Relaxed structures from a DFT study of N on O's site next to Sn on Ga's site in Ga2O3 (C2/m)

They can include metastable forms and reference structures, such as a clean host or a free molecule. Learned potentials proposed many of the starting structures, and made any amorphous part.

A periodic cell (Ga67NO101Sn), relaxed in DD-r2SCAN (26.5% exact exchange):
170
Lattice="-3.3153 -4.5262 -11.2031 -1.3831 -12.0698 5.6015 -10.7797 6.0349 -5.6015" pbc="T T T"
Ga -13.406 1.502 -15.151
Ga -13.401 -1.508 -15.149
O -12.941 -4.525 -13.397
O -12.949 -1.51 -13.389
O -12.964 1.493 -13.388
Ga -10.087 -3.018 -12.85
Ga -10.086 -0.004 -12.852
O -9.106 -4.528 -12.567
O -9.103 -1.509 -12.561
Ga -13.288 -6.031 -12.242
Ga -13.286 -3.023 -12.243
Ga -13.3 -0.013 -12.234
O -11.418 -6.031 -11.56
O -11.415 -3.018 -11.56
O -11.413 -0.01 -11.558
O -5.345 -4.531 -11.538
O -13.456 -4.524 -10.855
O -13.456 -7.54 -10.84
O -7.38 -6.041 -10.846
O -7.374 -3.017 -10.842
O -13.457 -1.51 -10.843
Ga -11.586 -10.56 -10.163
Ga -11.583 -7.538 -10.158
Ga -5.514 -6.038 -10.154
Ga -11.581 -4.533 -10.159
Ga -5.511 -3.018 -10.155
Ga -11.58 -1.528 -10.164
Ga -11.571 1.454 -10.172
O -9.687 -7.547 -9.839
O -3.612 -6.04 -9.844
O -9.683 -4.525 -9.846
O -9.685 -1.514 -9.837
O -9.673 1.504 -9.832
Ga -8.701 -9.053 -9.557
Ga -8.708 -6.037 -9.554
Ga -8.699 -3.022 -9.551
Ga -8.693 -0.013 -9.552
O -11.938 -12.064 -9.006
O -11.93 -9.053 -9.014
O -5.848 -7.55 -9.012
O -11.907 -6.035 -9.015
O -5.86 -4.533 -9.01
O -11.923 -3.023 -9.014
O -5.834 -1.504 -9.01
O -11.918 -0.019 -9.007
O -11.896 2.973 -8.988
O -8.242 -12.074 -7.795
O -8.246 -9.057 -7.796
O -8.237 -6.038 -7.798
O -8.227 -3.015 -7.794
O -8.237 -0.002 -7.792
Ga -5.387 -10.566 -7.258
Ga -11.442 -9.058 -7.27
Ga -5.393 -7.553 -7.251
Ga -5.415 -4.54 -7.251
Ga -11.462 -3.018 -7.253
Ga -11.49 -6.022 -7.229
Ga -5.38 -1.499 -7.246
Ga -11.465 -0.008 -7.244
Ga -11.455 3.006 -7.209
O -4.402 -12.073 -6.973
O -10.477 -10.57 -6.964
O -4.401 -9.058 -6.974
O -10.478 -7.547 -6.959
O -4.415 -6.041 -6.965
O -10.461 -4.515 -6.986
O -4.436 -3.034 -6.966
O -10.473 -1.509 -6.971
O -10.473 1.499 -6.959
O -10.48 4.527 -6.972
Ga -8.589 -4.526 -6.651
Ga -2.558 -3.042 -6.657
Ga -8.588 -13.581 -6.64
Ga -8.579 -10.568 -6.646
Ga -8.588 -7.544 -6.65
Ga -8.58 -1.511 -6.643
Ga -8.577 1.499 -6.628
O -6.714 -13.584 -5.967
O -6.711 -10.568 -5.964
O -12.791 -9.11 -5.98
O -6.721 -7.547 -5.965
N -12.839 -5.983 -5.956
O -6.729 -4.532 -5.955
O -6.711 -1.502 -5.957
O -6.709 1.508 -5.952
O -8.749 -6.035 -5.255
O -8.752 -12.075 -5.244
O -8.742 -9.069 -5.249
O -2.676 -4.542 -5.236
O -8.758 -3.007 -5.245
O -2.764 -1.605 -5.222
O -8.755 0.004 -5.243
O -8.759 3.02 -5.237
Ga -6.881 -12.071 -4.567
Ga -6.881 -9.051 -4.568
Sn -12.956 -7.505 -4.603
Ga -6.886 -6.035 -4.569
Ga -6.908 -3.022 -4.56
Ga -6.89 0.006 -4.56
Ga -6.889 3.022 -4.555
O -4.997 -9.037 -4.264
O -5 -15.1 -4.239
O -4.988 -12.07 -4.249
O -10.975 -7.554 -4.173
O -4.997 -6.035 -4.24
O -11.047 -4.522 -4.204
O -5.028 -3.042 -4.224
O -11.066 -1.499 -4.241
O -5.003 0.012 -4.228
O -11.07 1.513 -4.24
Ga -4.016 -13.588 -3.965
Ga -4.019 -10.549 -3.985
Ga -4.007 -7.539 -3.952
Ga -4.01 -4.53 -3.951
Ga -10.083 0.006 -3.953
Ga -10.02 -9.09 -3.926
Ga -10.025 -6.003 -3.93
Ga -10.081 -3.004 -3.945
Ga -4.078 -1.521 -3.932
O -7.221 -10.56 -3.411
O -7.245 -7.541 -3.418
O -7.258 -4.534 -3.41
O -7.228 -1.506 -3.41
O -7.238 1.513 -3.406
O -3.593 -13.609 -2.198
O -3.584 -10.506 -2.23
O -9.607 -9.062 -2.164
O -3.563 -7.526 -2.193
O -9.611 -6.028 -2.164
O -3.551 -4.519 -2.192
O -9.618 -3.008 -2.184
O -3.56 -1.514 -2.189
O -3.565 1.508 -2.185
Ga -6.79 -7.53 -1.654
Ga -6.787 -4.521 -1.652
Ga -6.762 -10.557 -1.645
Ga -6.782 -1.507 -1.647
O -5.767 -12.064 -1.361
O -5.807 -9.032 -1.371
O -5.799 -6.025 -1.369
O -5.796 -3.016 -1.367
O -11.857 -4.511 -1.339
Ga -3.853 -12.025 -1.103
Ga -3.912 -9.031 -1.035
Ga -9.967 -7.542 -1.026
Ga -3.9 -6.026 -1.039
Ga -9.966 -4.513 -1.027
Ga -3.902 -3.018 -1.034
Ga -3.896 0 -1.038
O -2.018 -9.002 -0.376
O -2.018 -6.021 -0.361
O -2.022 -3.016 -0.353
O -8.103 -7.536 -0.348
O -8.101 -4.52 -0.349
O -4.105 -10.484 0.354
O -4.067 -7.518 0.355
O -10.146 -6.035 0.366
O -4.062 -4.522 0.354
Ga -2.178 -10.545 0.973
Ga -2.184 -7.539 1.028
Ga -2.187 -4.528 1.038
O -6.39 -9.039 1.381
O -6.377 -6.032 1.37
Ga -5.389 -7.54 1.647
Ga -5.394 -10.547 1.651
O -2.51 -9.053 2.17
O -2.529 -6.034 2.185
O -2.577 -12.018 2.279
Ga -2.077 -9.053 3.934
Ga -2.063 -12.052 4.018

A periodic cell (Ga67NO101Sn, charge +2), relaxed in r2SCAN:
170
Lattice="-3.3555 -4.5596 -11.2827 -1.3864 -12.1589 5.6413 -10.8701 6.0794 -5.6413" pbc="T T T"
Ga -13.531 1.514 -15.266
O -13.029 -4.577 -13.48
O -13.052 -1.522 -13.494
O -13.052 1.521 -13.498
Ga -10.184 -3.049 -12.953
Ga -10.175 -0.021 -12.954
O -9.189 -4.567 -12.661
O -9.179 -1.535 -12.668
Ga -13.398 -6.086 -12.314
Ga -13.371 -3.05 -12.332
Ga -13.385 0 -12.336
O -11.505 -6.1 -11.601
O -5.39 -4.57 -11.646
O -11.508 -3.045 -11.636
O -11.511 0.006 -11.648
O -13.568 -7.608 -10.898
O -7.442 -6.088 -10.938
O -13.547 -4.584 -10.907
O -7.444 -3.052 -10.934
O -13.555 -1.521 -10.932
Ga -11.686 -10.64 -10.225
Ga -11.695 -7.6 -10.213
Ga -5.553 -6.085 -10.239
Ga -11.681 -4.56 -10.213
Ga -5.561 -3.05 -10.234
Ga -11.68 -1.522 -10.237
Ga -11.7 1.513 -10.24
O -9.769 1.514 -9.953
O -3.643 -6.087 -9.924
O -9.776 -4.546 -9.908
O -9.776 -1.52 -9.916
O -9.785 -7.606 -9.766
Ga -8.788 -9.149 -9.679
Ga -8.791 -6.062 -9.68
Ga -8.776 -3.03 -9.631
Ga -8.781 -0.014 -9.629
O -12.048 -12.156 -9.083
O -5.918 -7.605 -9.068
O -5.922 -4.574 -9.081
O -12.038 -3.039 -9.07
O -5.923 -1.529 -9.081
O -12.032 0.008 -9.08
O -11.917 3.081 -9.095
O -11.994 -9.105 -9.025
O -11.994 -6.099 -9.016
O -8.303 -12.2 -7.864
O -8.337 -9.189 -7.881
O -8.341 -6.014 -7.879
O -8.309 -3.002 -7.855
O -8.317 0.026 -7.858
Ga -5.439 -13.678 -7.297
Ga -5.418 -10.653 -7.306
Ga -5.331 -7.61 -7.333
Ga -5.448 -4.566 -7.311
Ga -11.574 -3.022 -7.297
Ga -5.474 -1.521 -7.306
Ga -11.575 0.007 -7.303
Ga -11.559 3.051 -7.29
Ga -11.629 -9.169 -7.241
Ga -11.634 -6.033 -7.234
O -10.557 4.568 -7.051
O -4.431 -12.17 -7.01
O -10.567 -10.654 -7.011
O -4.407 -9.146 -7.011
O -4.421 -6.064 -7.018
O -10.575 -4.546 -6.997
O -4.479 -3.039 -7.017
O -10.577 -1.507 -7.015
O -10.578 1.527 -7.026
Ga -8.657 -13.716 -6.697
Ga -8.645 -10.733 -6.694
Sn -8.609 -7.602 -6.671
Ga -8.66 -4.47 -6.687
Ga -2.591 -3.055 -6.71
Ga -8.674 -1.484 -6.689
Ga -8.681 1.532 -6.695
N -10.726 -7.599 -6.445
O -6.776 -13.689 -5.998
O -6.759 -10.65 -6.006
O -12.988 -9.134 -5.986
O -6.681 -7.605 -6.008
O -12.992 -6.061 -5.979
O -6.777 -4.559 -5.998
O -6.797 -1.511 -5.992
O -6.806 1.546 -6.016
O -8.825 -12.171 -5.288
O -8.749 -9.179 -5.259
O -8.755 -6.026 -5.251
O -2.711 -4.556 -5.278
O -8.839 -3.032 -5.274
O -2.788 -1.517 -5.28
O -8.845 0.011 -5.285
O -8.84 3.051 -5.31
O -10.989 -7.598 -4.927
Ga -6.933 -12.179 -4.591
Ga -13.233 -7.596 -4.646
Ga -6.96 -3.026 -4.584
Ga -6.977 0.009 -4.586
Ga -6.953 3.042 -4.601
Ga -6.86 -9.161 -4.549
Ga -6.87 -6.041 -4.539
O -5.041 -15.207 -4.266
O -5.031 -12.162 -4.261
O -4.986 -9.126 -4.265
O -4.997 -6.084 -4.259
O -11.16 -4.546 -4.296
O -5.063 -3.053 -4.25
O -11.168 -1.509 -4.259
O -5.077 0.015 -4.266
O -11.159 1.523 -4.26
Ga -4.053 -13.688 -3.969
Ga -4.016 -10.658 -3.973
Ga -10.116 -9.191 -4.02
Ga -3.996 -7.603 -3.973
Ga -10.119 -5.998 -4.008
Ga -4.033 -4.55 -3.975
Ga -10.177 -3.016 -3.963
Ga -4.118 -1.513 -3.969
Ga -10.169 0.005 -3.964
Ga -10.158 3.038 -3.983
O -7.264 -7.602 -3.454
O -7.291 -10.652 -3.43
O -7.298 -4.549 -3.411
O -7.31 -1.518 -3.423
O -7.321 1.531 -3.438
O -9.756 -9.072 -2.262
O -3.595 -13.679 -2.193
O -3.572 -10.641 -2.197
O -3.553 -7.599 -2.2
O -9.747 -6.106 -2.249
O -3.55 -4.549 -2.209
O -9.692 -3.051 -2.194
O -3.566 -1.525 -2.222
O -3.554 1.497 -2.221
Ga -6.839 -10.632 -1.651
Ga -6.819 -7.593 -1.664
Ga -6.838 -1.521 -1.652
Ga -6.822 -4.551 -1.64
O -5.868 -12.16 -1.371
O -5.834 -9.116 -1.385
O -5.825 -6.072 -1.383
O -11.958 -4.558 -1.376
O -5.84 -3.034 -1.318
Ga -3.982 -12.146 -1.06
Ga -3.911 -6.079 -1.057
Ga -3.914 -3.039 -1.059
Ga -3.921 -0.009 -1.059
Ga -3.926 -9.115 -1.044
Ga -10.054 -7.592 -1.031
Ga -10.061 -4.554 -1.032
O -2.039 -9.123 -0.352
O -8.174 -7.591 -0.38
O -2.034 -6.074 -0.354
O -2.03 -3.035 -0.359
O -8.165 -4.568 -0.338
O -4.084 -4.556 0.346
O -4.114 -10.634 0.371
O -4.088 -7.598 0.354
O -10.215 -6.066 0.354
Ga -2.227 -10.625 1.05
Ga -2.194 -4.565 1.046
Ga -2.207 -7.596 1.052
O -6.439 -9.119 1.366
O -6.424 -6.101 1.363
Ga -5.425 -7.619 1.648
Ga -5.455 -10.638 1.661
O -2.437 -12.195 2.19
O -2.549 -9.122 2.211
O -2.558 -6.077 2.211
Ga -2.078 -12.156 3.993

A periodic cell (Ga67NO101Sn, charge +1, net moment 1 μB), relaxed in r2SCAN:
170
Lattice="-3.3555 -4.5596 -11.2827 -1.3864 -12.1589 5.6413 -10.8701 6.0794 -5.6413" pbc="T T T"
Ga -13.525 1.517 -15.259
O -13.044 -4.567 -13.491
O -13.063 -1.52 -13.49
O -13.049 1.524 -13.489
Ga -10.183 -0.029 -12.95
Ga -10.182 -3.053 -12.948
O -9.189 -4.57 -12.655
O -9.184 -1.539 -12.659
Ga -13.41 -6.081 -12.332
Ga -13.395 -3.046 -12.335
Ga -13.395 0.004 -12.331
O -11.515 -6.091 -11.633
O -5.392 -4.567 -11.639
O -11.517 -3.041 -11.643
O -11.516 -0.004 -11.643
O -13.584 -7.602 -10.926
O -7.447 -6.085 -10.931
O -13.573 -4.56 -10.934
O -7.446 -3.048 -10.926
O -13.571 -1.519 -10.931
Ga -11.696 -10.654 -10.246
Ga -11.71 -7.599 -10.235
Ga -5.554 -6.081 -10.236
Ga -11.693 -4.546 -10.248
Ga -5.556 -3.047 -10.233
Ga -11.688 -1.513 -10.237
Ga -11.695 1.52 -10.234
O -3.646 -6.083 -9.912
O -9.785 -4.544 -9.909
O -9.779 -1.512 -9.911
O -9.777 1.519 -9.92
O -9.794 -7.601 -9.779
Ga -8.791 -9.145 -9.662
Ga -8.791 -6.055 -9.664
Ga -8.783 -3.027 -9.626
Ga -8.785 0.002 -9.619
O -12.048 -12.168 -9.08
O -12.073 -9.14 -9.098
O -5.92 -7.601 -9.071
O -12.074 -6.059 -9.097
O -5.912 -4.565 -9.077
O -12.047 -3.029 -9.081
O -5.914 -1.526 -9.077
O -12.044 0.007 -9.078
O -12.015 3.05 -9.078
O -8.308 -12.193 -7.854
O -8.279 -9.203 -7.884
O -8.281 -5.995 -7.884
O -8.31 -3.005 -7.853
O -8.31 0.019 -7.85
Ga -5.443 -13.68 -7.304
Ga -5.443 -10.646 -7.305
Ga -11.649 -9.186 -7.322
Ga -5.364 -7.601 -7.327
Ga -11.651 -6.013 -7.32
Ga -5.449 -4.558 -7.304
Ga -11.579 -3.011 -7.307
Ga -5.453 -1.52 -7.303
Ga -11.576 0.014 -7.305
Ga -11.573 3.045 -7.299
O -4.449 -12.162 -7.017
O -10.579 -10.662 -7.028
O -4.433 -9.137 -7.015
N -10.675 -7.599 -7.027
O -4.434 -6.064 -7.015
O -10.584 -4.535 -7.027
O -4.461 -3.039 -7.011
O -10.577 -1.501 -7.019
O -10.577 1.529 -7.019
O -10.571 4.563 -7.044
Ga -8.661 -13.709 -6.689
Ga -8.669 -10.718 -6.684
Sn -8.649 -7.599 -6.683
Ga -8.675 -4.481 -6.684
Ga -2.56 -3.042 -6.685
Ga -8.671 -1.488 -6.688
Ga -8.671 1.529 -6.685
O -6.777 -13.686 -5.996
O -6.777 -10.643 -5.994
O -12.939 -9.141 -5.989
O -6.711 -7.6 -6.001
O -12.941 -6.054 -5.988
O -6.782 -4.557 -5.992
O -6.784 -1.515 -5.995
O -6.784 1.525 -5.996
O -8.832 -12.169 -5.282
O -8.813 -9.154 -5.254
O -8.815 -6.043 -5.253
O -2.71 -4.561 -5.282
O -8.837 -3.03 -5.281
O -2.716 -1.519 -5.279
O -8.837 0.006 -5.284
O -8.835 3.042 -5.29
Ga -6.935 -12.175 -4.589
Ga -13.092 -7.596 -4.602
Ga -6.943 -3.025 -4.592
Ga -6.951 0.003 -4.59
Ga -6.949 3.034 -4.593
Ga -6.9 -9.156 -4.549
Ga -6.905 -6.045 -4.549
O -11.125 -7.596 -4.406
O -5.035 -15.204 -4.263
O -5.029 -12.162 -4.262
O -5.011 -9.126 -4.263
O -5.016 -6.08 -4.261
O -11.167 -4.55 -4.278
O -5.039 -3.041 -4.254
O -11.166 -1.515 -4.267
O -5.044 0 -4.263
O -11.164 1.522 -4.262
Ga -4.043 -13.685 -3.971
Ga -4.021 -10.652 -3.975
Ga -10.188 -9.128 -3.963
Ga -4.02 -7.602 -3.977
Ga -10.191 -6.061 -3.962
Ga -4.033 -4.554 -3.976
Ga -10.176 -3.031 -3.974
Ga -4.051 -1.518 -3.977
Ga -10.171 0.002 -3.976
Ga -10.164 3.039 -3.982
O -7.292 -10.656 -3.424
O -7.279 -7.6 -3.449
O -7.292 -4.542 -3.422
O -7.301 -1.52 -3.432
O -7.307 1.518 -3.434
O -3.574 -13.68 -2.197
O -3.569 -10.642 -2.2
O -9.704 -9.106 -2.209
O -3.568 -7.6 -2.203
O -9.703 -6.081 -2.208
O -3.568 -4.557 -2.205
O -9.7 -3.043 -2.204
O -3.569 -1.526 -2.209
O -3.562 1.503 -2.21
Ga -6.828 -7.597 -1.662
Ga -6.833 -1.524 -1.663
Ga -6.83 -10.641 -1.648
Ga -6.828 -4.553 -1.649
O -5.845 -12.163 -1.369
O -5.837 -9.118 -1.383
O -5.836 -6.076 -1.381
O -11.965 -4.56 -1.379
O -5.841 -3.037 -1.324
Ga -3.922 -6.083 -1.053
Ga -3.919 -3.041 -1.055
Ga -3.922 -0.009 -1.054
Ga -3.946 -12.157 -1.041
Ga -3.927 -9.119 -1.046
Ga -10.057 -7.596 -1.038
Ga -10.06 -4.556 -1.043
O -2.04 -9.111 -0.358
O -8.167 -7.598 -0.364
O -2.039 -6.072 -0.357
O -8.164 -4.556 -0.35
O -2.036 -3.038 -0.353
O -10.228 -6.086 0.348
O -4.105 -10.63 0.361
O -4.095 -7.595 0.355
O -4.093 -4.556 0.35
Ga -2.217 -10.63 1.05
Ga -2.206 -7.598 1.047
Ga -2.2 -4.563 1.046
O -6.429 -9.125 1.374
O -6.431 -6.096 1.371
Ga -5.437 -10.642 1.664
Ga -5.429 -7.613 1.656
O -2.532 -12.164 2.203
O -2.558 -9.117 2.206
O -2.557 -6.078 2.205
Ga -2.09 -12.157 3.983
